First-principles data

HSE06 hybrid DFT predicts that B$_3$BeGaO$_7$ (C2/m, No. 12) has a calculated electronic band gap of 6.32 eV.